DFT results

* Ca-Ga-Al compound Ca3Ga4Al2 [C2/m, no. 12]: DFT-PBEsol (remark: without LO-TO splitting) highest phonon wavenumber at q = 0 (without LO–TO splitting) 313 cm-1
* Ir3Pt [P4/mmm], (110) surface, 9.6 Å film: SG4 (remark: doubtful: it includes the strain energy of another functional's geometry) surface energy per unit area 3.1 J/m2
* Be3HgTeS3 [R3m]: DFT-HSE06 directionally averaged hole effective mass (harmonic mean) 0.346 mₑ, polycrystalline shear modulus in the Voigt-Reuss-Hill approximation 37.54 GPa, Young's modulus E in the Hill approximation 96.19 GPa, mixing energy relative to Be3HgTe4 and Be3HgS4 in the P-43m structure 64.02 meV atom⁻¹, Poisson's ratio (Hill) 0.281, longitudinal sound velocity vl (polycrystalline) 4.983 km s⁻¹
* Ca-Mg-In compound Ca3Mg7In4 [P-1, no. 2], point defect Ba_Ca (18-fold site), 1 in 6: DFT-r2SCAN substitutional energy -0.1 eV
* ordered Hf0.25Zr0.5Ti0.25N [P-6m2, no. 187]: DFT-HSE06 electronic density of states near the Fermi level (within about 0.2 eV) 0.242 states/eV per atom
* H2MnAsO5 [C2/c, no. 15], point defect As_Mn^×, 36-atom cell: DFT (LDA) (remark: not the ground state) net spin magnetization integrated over the cell 12 μ_B, highest spin moment of any atom 3.529 μ_B
* InNb4C2O [P-6m2, no. 187], point defect V_In^×, 32-atom cell: PBEsol+DMFT largest screened d-shell local moment in the paramagnetic phase 0.064 μ_B, max. instantaneous d moment 1.698 μ_B
* In4P3As [R3m], (11-20) surface, 6.3 Å film: DFT-r2SCAN ionisation energy 5.3 eV
* ordered MoAs0.75P0.25 [Pm, no. 6], point defect Sb_As (site 1 of 3), 1 in 12: HSEsol electronic density of states near the Fermi level (within about 0.4 eV) 0.402 states/eV per atom
* GaZn2PN4 [Pmn21, no. 31]: r2SCAN+D3(BJ)-ATM atomic volume 11 Å3/atom
* Al4Cu2AsPSe4 [C222, no. 21]: DFT-HSE06 CBM effective mass 0.26 mₑ
* TiSn4Se10, neutral Se vacancy (site 1 of 5) in a sheet, 30-atom cell, from the pure elements: DFT-PBEsol formation energy E_f 0.9 eV
* ordered CdSe0.4Te0.6 [Imm2, no. 44]: PET-OMat-S (machine-learned potential) atomic volume 34 Å3/atom
* ordered Sn0.2Ge0.8S0.6Te0.4 (11-20) [R3m, no. 160], 8.1 Å film: DFT-r2SCAN electron affinity 4.0 eV
* CaZrP [P4/nmm]: DFT-r2SCAN ΔEf -1.1 eV atom⁻¹
* cesium thallium oxide CsTlO2 [R-3m, no. 166], (11-20) surface, 3.5 Å film: revTPSS ionisation energy 4.0 eV